| Formula | Space group | Case | Method | Remark | Result |
|---|---|---|---|---|---|
| splitting of surface-bound O₃ into surface-bound O₂ and O on the iridium (111) surface already carrying 1.2 ethylcyclopentadienyl ligands per square nanometer | - | 1.61 nm² cell | optB88-vdW//rev-vdW-DF2 | the same calculation in rev-vdW-DF2 missed its lab check on clean surfaces' barriers; no saddle, as the path falls straight to the products | energy of the proposed path's top above the separately adsorbed products 2.11 eV; energy of the proposed path's top relative to the gas-phase reactant -3.02 eV |
| O-vacancy defect near the interface between Al₂O₃ and Si(001) | - | 0.5 Å into the amorphous Al2O3 from interface 2, the lower (001) face of Si against Al2O3, total charge +1, reaction: H in the O vacancy → the vacancy + H on a nearby anion | r²SCAN | one path at one site in one model; the products have a lower arrangement; only H's modes are counted; not checked against measurements | zero-point correction to the forward barrier (with hydrogen) -0.070 eV; zero-point correction to the forward barrier (with deuterium) -0.049 eV; zero-point correction to the reverse barrier (with hydrogen) -0.171 eV; zero-point correction to the reverse barrier (with deuterium) -0.121 eV; zero-point correction to the reaction energy (with hydrogen) 0.101 eV; zero-point correction to the reaction energy (with deuterium) 0.072 eV |
| monoclinic ZrO₂, space group P21/c, with Mg on 6.25% and Ta on 12.5% of cation sites | - | stress-free, one quasi-random Zr26Ta4Mg2O64 cell | HSE | not checked against measurements | mean optical permittivity 4.51 |
| polar orthorhombic (Pca21) ZrO2 with Mg on 3.12% of the cation sites, compensating vacancies on 1.56% of the O sites and uncompensated vacancies on 1.56% of the O sites | - | stress-free, one quasi-random Zr31MgO62 cell | r2SCAN+rVV10 | not checked against measurements | mean static permittivity (at fixed strain) 25.3; mean optical permittivity 5.17; static permittivity along the long axis a (at fixed strain) 21.1; static permittivity along b (at fixed strain) 26.4; static permittivity along the polar axis c (at fixed strain) 28.4 |
| hydroxylated monoclinic HfO2(-111), with 2.3 terminal OH and 2.3 bridging OH per nm² | - | reaction O-H* + Cu(hfac)(vtms) → O-Cu(vtms)* + Hhfac (first ligand exchange; vtms = vinyltrimethylsilane), 1.31 nm² cell | rev-vdW-DF2//r2SCAN+rVV10 | not checked against measurements; a bond of the adsorbed molecule has already changed; other bonds change too | adsorption energy before reaction (negative if bound) -1.51 eV |
| adsorbate-free Pd (111) facet | - | C atom (bonded to 3 C, and to Pd of the surface) of intact adsorbed Ru(EtCp)2, coverage 0.95 per nm² | PBEsol ΔSCF on r2SCAN+rVV10 geometries | not checked against measurements; partly dissociated, with a bond stretched by over 18% | core-level C 1s binding-energy shift (relative to C bonded to 3 C and Ru in gaseous Ru(EtCp)2, after adding the adsorbate-free surface's work function) -0.56 eV |
| gas-phase CH₄ activation by Ru(PF₃)₄ through oxidative addition to yield RuH(CH₃)(PF₃)₄ | - | - | ωB97X-D3(BJ) | - | Hirshfeld charge on the Ru in the product 0.01 e |
| gaseous Ga(OMe)3 | - | name: trimethoxogallium | G0W0@ωB97X-D3(BJ)//ωB97X-D3(BJ) | not checked against measurements | binding energy of occupied level 8 (counted from the highest, with levels of like energy grouped) 15.9 eV; binding energy of occupied level 9 (counted from the highest, with levels of like energy grouped) 17.0 eV; binding energy of occupied level 10 (counted from the highest, with levels of like energy grouped) 21.9 eV; binding energy of occupied level 11 (counted from the highest, with levels of like energy grouped) 22.1 eV; binding energy of occupied level 12 (counted from the highest, with levels of like energy grouped) 26.7 eV; binding energy of occupied level 13 (counted from the highest, with levels of like energy grouped) 30.6 eV |
| divanadium nitride | P3̄1m, No. 162 | Mn diffusion via vacancies, on V's site, paired with a vacancy of V, rich limits set by the pure elements or spontaneous vacancies, ignoring other compounds | PBEsol on r2SCAN geometries | the same calculation in r2SCAN missed its lab check; diffusion in real samples may be far faster | activation energy of diffusion with equilibrium vacancies (V-rich) 5.08 eV; activation energy of diffusion with equilibrium vacancies (N-rich) 3.39 eV |
| CO adsorbed on Ni-terminated δ-Ni2Si(100) (axes b < a < c) precovered with 5.7 CO per nm² | - | 1.05 nm² cell | rev-vdW-DF2 | - | net Bader charge on the adsorbate -0.16 e; work function change on adsorption 0.03 eV; highest harmonic wavenumber of the adsorbate 2014 cm-1 |
| clean GaP(110) | - | etch step CH2F2(g) → CH2F (on 1 P) + F (on 1 Ga) (CH2F2 breaking its C-F bond), 1.25 nm² cell | RPBE//r2SCAN+rVV10 | not checked against measurements | adsorption energy before reaction (negative if bound) 0.10 eV; reaction energy (from the separated reactants to the product) -0.68 eV |
| adsorbate-free Ta (110) facet | - | surface Ta atom (bonded to 10 Ta, and to 2 F of the adsorbate; 0.3 Å above the adsorbate-free surface's top heavy atom; one of 2 alike) beside reacted MoF6 (split into F4Mo (on Ta) and 2 × F (on Ta)), coverage 0.81 per nm² | r2SCAN+rVV10 | other products may be lower | shortest bond length Ta-Ta 2.86 Å; longest bond length Ta-Ta 3.44 Å; shortest bond length Ta-F (to the adsorbate) 2.10 Å; longest bond length Ta-F (to the adsorbate) 2.36 Å |
| SiF₂(ads) → SiF(ads) + F(ads) on C54-TiSi₂(131) (Si/Ti termination, a < b < c) | - | - | RPBE//rev-vdW-DF2 | - | activation barrier from the adsorbed reactant 0.04 eV; energy of the transition state relative to the gas-phase reactant -1.93 eV |
| a single Pd adatom at a close-packed step of Au(100) | - | - | transition-state theory on r2SCAN+rVV10 | this method missed its lab check on barriers | rate per path of hopping on the terrace (25 °C) 0.00098 s⁻¹; rate per path of hopping on the terrace (100 °C) 1.3 s⁻¹; rate per path of hopping on the terrace (250 °C) 4500 s⁻¹; rate per path of hopping on the terrace (400 °C) 420000 s⁻¹ |
| a-In–Ga–Zn–O with cation ratio In:Ga:Zn = 4:2:3 | - | O atom (bonded to 1 In, 1 Ga and 1 Zn; 3.02 Å from the defect) at interstitial H (charge -1; as H on metal; nearest metals Zn at 1.6 Å, In at 2.0 Å, Zn at 2.7 Å, Zn at 2.8 Å and Zn at 3.1 Å) | r²SCAN | not checked against measurements; a learned potential made the glass; usually not the lowest form at this charge; includes a lasting rearrangement of the glass; without the cell's charged background, about 0.2 eV higher per unit of positive charge; with the core hole its sign may differ | initial-state O 1s binding-energy shift (relative to its element's mean in the defect-free film) -0.37 eV; initial-state O 1s binding-energy shift (relative to the same atom without the defect) -0.13 eV |
| 4H-carborundum | - | Niᵢ defect, 4H polytype, charge +1, 1 unpaired electron, no free-carrier scattering, 1e20 defects/cm³, averaged over directions | HSE06 (partly with r2SCAN force constants) + T-matrix and Boltzmann transport | the same calculation in r2SCAN missed its lab check on dopants that give free carriers; the defect's scattering is probably a little low; leaves out scattering by the defect's spin or reorientation; rough, as its electronic state depends on the k-points | reduction of the lattice thermal conductivity at 300 K 63 %; added thermal resistivity at 300 K 3.6 m K/kW |